{"compound": "HF-mediated Si–O bond scission in the SiO₂ model cluster Si(OH)₂F-OSi(OH)₃ in water", "system": "3 added explicit waters, c(etchant) = 1 mol/L, along the associative path", "method": "PBE0-D3(BJ)/SMD//B3LYP-D4", "remark": "this method missed its lab check", "ΔG of the product complex vs. separated reactants (25 °C) [kJ mol⁻¹]": 11.7}
{"compound": "W(CO)₆ adsorbed on Cl-terminated Ge(100)-(2×1) with one Cl per dimer atom", "system": "adsorbed without dissociation, 0.78/nm²", "method": "HSE06-D3//r2SCAN+rVV10", "remark": "not checked against measurements", "adsorption energy (negative if bound) [eV]": -0.53}
{"compound": "monoclinic InGaZnO₄", "space_group": "P2/m", "system": "point defect Mn(Ga), cation-ordered cell, M = 4 μB at charge 0, M = 5 μB at charge -1", "method": "HISS", "remark": "such values missed their lab check", "relaxation energy in charge state 0, from the equilibrium geometry of charge state -1 [eV]": 1.61, "Huang–Rhys factor S for relaxation in charge state 0 from the geometry of charge state -1": 34, "energy of the effective phonon mode at charge 0, 1D configuration coordinate for the 0/-1 transition [meV]": 44, "relaxation energy in charge state -1, from the equilibrium geometry of charge state 0 [eV]": 1.61, "Huang–Rhys factor S for relaxation in charge state -1 from the geometry of charge state 0": 41, "energy of the effective phonon mode at charge -1, 1D configuration coordinate for the 0/-1 transition [meV]": 36}
{"compound": "CH₃C(CH₃)(O)NC(CH₃)N* fragmentation step giving CH₃C(CH₃)O* + CH₃C(N)N* on an Cu(111) slab", "method": "r2SCAN+rVV10//rev-vdW-DF2", "remark": "the same calculation in rev-vdW-DF2 missed its lab check; the top lies below the separated reactants or products", "activation barrier relative to the adsorbed reactant [eV]": 0.95}
{"compound": "the reaction NH3* → NH2* + H* on Rh(111) precovered with 2.0 CH2CHCH2 per nm²", "system": "1.01 nm² cell", "method": "RPBE//rev-vdW-DF2", "activation barrier relative to the adsorbed reactant [eV]": 1.39, "E_a,rev (from separately adsorbed products) [eV]": 1.19, "apparent activation energy relative to the gas-phase reactant [eV]": 1.04, "TS energy shift, covered minus clean surface, gas-referenced [eV]": 0.11}
{"compound": "the gas-phase ion-pair formation e⁻ + SiBr(OMe)2 → Si(OMe)2⁺ + Br⁻ + e⁻", "method": "r2SCAN-D4//ωB97X-D3(BJ)", "remark": "not checked against measurements", "reaction threshold energy from thermochemistry at 0 K [eV]": 7.34}
{"compound": "cubic Mo", "space_group": "Im3̄m", "system": "S_Mo at the 1/2⟨111⟩ screw dislocation, slip vector 1/2⟨111⟩, line sense along ⟨111⟩, one defect per 8.1 Å of dislocation length", "method": "RPBE on PBEsol geometries", "remark": "the same calculation in r2SCAN missed its lab check in other metals", "dislocation binding energy E_b (E_b > 0 means attraction) [eV]": 1.08}
{"compound": "an isolated pair of neutral Sr and Ba atoms", "system": "lowest electronic state found, spin-unrestricted", "method": "scalar-relativistic r2SCAN", "S² expectation value at an internuclear distance of 0.35 Å": 2.01, "S² expectation value at an internuclear distance of 0.4 Å": 2.01, "S² expectation value at an internuclear distance of 0.45 Å": 2.01, "S² expectation value at an internuclear distance of 0.5 Å": 2.01, "S² expectation value at an internuclear distance of 0.6 Å": 1.08, "S² expectation value at an internuclear distance of 0.7 Å": 2.01}